Relaxed structures from a DFT study of the aqueous cleavage of the Si-O bond of Si(C2H5)(CH3)2-OSiH3 (a cluster model of a silylated oxide or low-k film) by HF2⁻; 3 further explicit waters

They can include metastable forms and fragments. Learned potentials proposed many of the starting structures.

The reactants' complex (4 C, 2 F, 21 H, 4 O and 2 Si atoms, charge -1, singlet), relaxed in B3LYP-D4 in a continuum of water:
33
pbc="F F F"
C -1.993 -0.876 0.294
C -0.532 -1.255 0.005
Si 0.693 -0.659 1.282
C 0.345 -1.379 2.967
C 2.445 -0.979 0.745
O 0.507 1.014 1.389
Si -0.06 2.117 2.473
F 2.123 0.572 -2.823
F 0.745 -0.948 -3.825
O -1.801 2.031 -2.198
O -1.842 -0.519 -3.393
O 0.791 2.214 -1.175
H -2.12 0.218 0.338
H -2.675 -1.253 -0.486
H -2.337 -1.285 1.257
H -0.221 -0.854 -0.975
H -0.426 -2.353 -0.072
H 1.04 -0.978 3.724
H 0.468 -2.475 2.943
H -0.684 -1.163 3.297
H 2.651 -0.505 -0.228
H 2.623 -2.062 0.641
H 3.163 -0.584 1.482
H 0.836 2.192 3.654
H -1.423 1.751 2.929
H -0.098 3.433 1.795
H 1.441 -0.186 -3.318
H -0.892 2.1 -1.826
H -1.831 1.139 -2.61
H -2.112 -1.139 -2.699
H -0.885 -0.713 -3.547
H 1.306 1.598 -1.746
H 0.756 1.787 -0.296

The products' complex (4 C, 2 F, 21 H, 4 O and 2 Si atoms, charge -1, singlet), relaxed in B3LYP-D4 in a continuum of water:
33
pbc="F F F"
C 1.693 -2.185 -0.549
C 1.232 -0.734 -0.75
Si 1.63 0.445 0.635
C 3.397 0.349 1.199
C 1.098 2.184 0.26
O -2.385 0.76 -0.112
Si -2.764 1.669 1.205
F 0.724 -0.052 1.936
F -2.619 -1.71 -0.167
O -1.27 1.154 -2.571
O -1.872 -1.674 -2.72
O -1.234 -2.173 2.016
H 2.789 -2.253 -0.448
H 1.399 -2.822 -1.4
H 1.252 -2.627 0.359
H 0.142 -0.695 -0.91
H 1.68 -0.311 -1.669
H 3.583 1.035 2.041
H 4.07 0.633 0.372
H 3.661 -0.672 1.516
H 0.05 2.221 -0.074
H 1.209 2.833 1.144
H 1.725 2.598 -0.547
H -2.582 3.089 0.822
H -4.175 1.451 1.623
H -1.888 1.365 2.365
H -2.502 -0.259 -0.105
H -0.313 1.243 -2.445
H -1.638 1.112 -1.655
H -2.149 -1.754 -1.773
H -1.62 -0.731 -2.799
H -1.752 -2.024 1.182
H -0.567 -1.467 2.017

An intermediate (4 C, 2 F, 21 H, 4 O and 2 Si atoms, charge -1, singlet), relaxed in B3LYP-D4 in a continuum of water:
33
pbc="F F F"
C 1.93 -1.206 -1.354
C 0.894 -0.114 -1.662
Si 0.081 0.608 -0.116
C 0.142 -0.395 1.477
C -1.023 2.125 -0.28
O 1.598 1.609 0.374
Si 2.662 2.462 -0.541
F -1.557 -0.419 -0.549
F 1.475 2.39 2.672
O -1.413 -3.023 -0.962
O -3.441 -0.535 1.299
O -3.099 -3.343 1.284
H 2.414 -1.583 -2.271
H 1.466 -2.069 -0.85
H 2.727 -0.835 -0.69
H 1.375 0.702 -2.232
H 0.116 -0.514 -2.331
H -0.167 -1.435 1.3
H -0.558 0.031 2.216
H 1.144 -0.401 1.929
H -0.481 3.073 -0.146
H -1.506 2.138 -1.27
H -1.832 2.083 0.468
H 1.973 3.226 -1.615
H 3.672 1.58 -1.18
H 3.37 3.424 0.342
H 1.524 2.05 1.721
H -0.495 -3.29 -0.808
H -1.413 -2.039 -0.844
H -2.735 -0.432 0.612
H -3.07 -0.126 2.095
H -3.284 -2.385 1.398
H -2.488 -3.357 0.515
